Computed values

Within r²SCAN+rVV10, C6H12N2O3 [P-1] is found to have an electron band mass of 5.50 mₑ.

LaMnO6SnSr [No. 1] was studied in r²SCAN+U, where its electron band mass equals 1.40 mₑ.

Within r²SCAN+U, MnCrO4 (manganese chromium oxide) [No. 63] is found to have an electron band mass of 0.99 mₑ.

Within DFT-r2SCAN, B2CdO6Sr2 [No. 12] is found to have an electron band mass of 0.47 mₑ.

CaNPSr2 [No. 123] was studied in DFT-r2SCAN, where its electron band mass equals 0.27 mₑ.

Ba4Sn3VO12 (barium tin vanadium oxide) [No. 139] was studied in r²SCAN+U, where its electron band mass equals 9.60 mₑ.

CaCuLuS2Se [No. 63] was studied in DFT-r2SCAN, where its electron band mass equals 0.70 mₑ.

NaScSn2Cl8 (sodium scandium tin chloride) [No. 10] was studied in r²SCAN+rVV10, where its electron band mass equals 1.20 mₑ.